Simulation summary

W3MoS7Te, sheet, -1.2% biaxial strain in its plane by HSE06@PBE (remark: doubtful) -> electron affinity χ 3.18 eV
Sb2Te3 (antimony tritelluride), nanosheet, under an in-plane biaxial strain of +3% by GGA-PBEsol -> electron affinity χ 4.74 eV
W2S3Se, nanosheet, uniaxial ε = -1.5% along the shortest lattice translation by GGA-PBE (remark: doubtful) -> electron affinity χ 3.39 eV
ScSbSe2Te, nanosheet by rSCAN (remark: doubtful) -> electron affinity χ 4.96 eV
Bi3SbTe6, nanosheet, under an in-plane biaxial strain of +2% by HSE06@PBE -> electron affinity χ 4.43 eV
CaH2O2, nanosheet by revPBE+D3(BJ) -> electron affinity χ 1.13 eV
ReMoV2SeS7, nanosheet by GGA-PBE (remark: doubtful) -> electron affinity χ 5.18 eV
In2ClBr, sheet, +1% biaxial strain in its plane by GGA-PBE (remark: doubtful) -> electron affinity χ 2.67 eV
WMoSe4, sheet, +3.6% uniaxial strain in its plane, at right angles to a shortest lattice vector by LAK -> electron affinity χ 3.82 eV
GaTe (gallium(II) telluride), nanosheet by DFT-LDA -> electron affinity χ 3.96 eV
HfPtS2Se2, sheet by r²SCAN -> electron affinity χ 5.14 eV
In2TeSe, nanosheet, under an in-plane biaxial strain of +1% by HSE06@PBE (remark: doubtful) -> electron affinity χ 4.24 eV
TlI (thallous iodide), nanosheet, under an in-plane biaxial strain of +3% by PBE0@PBE -> electron affinity χ 2.02 eV
GaS, sheet by HSE06@PBE -> electron affinity χ 3.50 eV
BiSb3Se2Te4, nanosheet, uniaxial ε = +1% along the shortest lattice translation by GGA-PBEsol -> electron affinity χ 4.51 eV
GeSe (germanium monoselenide), nanosheet, under an in-plane biaxial strain of +1.5% by GGA-PBE -> electron affinity χ 3.48 eV
AlP, sheet by r²SCAN -> electron affinity χ 2.74 eV
GeSb2SeTe3, nanosheet by HSE (remark: doubtful) -> electron affinity χ 4.66 eV
PTeAsSe2, sheet by PW91 (remark: doubtful) -> electron affinity χ 4.39 eV
Bi2Te3 (bismuth(III) telluride), nanosheet, uniaxial ε = +1% along the shortest lattice translation by GGA-PBEsol -> electron affinity χ 4.52 eV
GeS, sheet, +1.2% biaxial strain in its plane by HSE06@PBE -> electron affinity χ 2.95 eV
WTe2 (tungsten telluride), nanosheet, under an in-plane biaxial strain of -0.8% by GGA-PBE -> electron affinity χ 3.49 eV
BiSbTe3, nanosheet by HSE -> electron affinity χ 4.40 eV
CdGeCl6, sheet by DFT-LDA -> electron affinity χ 5.53 eV
HgZnBr4, sheet by HSE06@PBE -> electron affinity χ 4.29 eV
Sb2OTe2, nanosheet, under an in-plane biaxial strain of -0.75% by PBE+D3(BJ) -> electron affinity χ 3.75 eV
YOBr, sheet, on the lattice of SbOBr by GGA-PBEsol -> electron affinity χ 2.52 eV
As2Te3 (arsenic(III) telluride), nanosheet, uniaxial ε = -0.75% along the shortest lattice translation by GGA-PBEsol -> electron affinity χ 4.05 eV
GeBi2SeTe3, nanosheet by RPBE (remark: doubtful) -> electron affinity χ 4.06 eV
GeTe (germanium monotelluride), nanosheet by GGA-PBEsol -> electron affinity χ 3.46 eV
GeSb2Te4 (GST124), nanosheet, uniaxial ε = -1% along the shortest lattice translation by GGA-PBE -> electron affinity χ 4.11 eV
WS2 (tungsten disulphide), nanosheet, under an in-plane biaxial strain of -1% by r²SCAN -> electron affinity χ 3.84 eV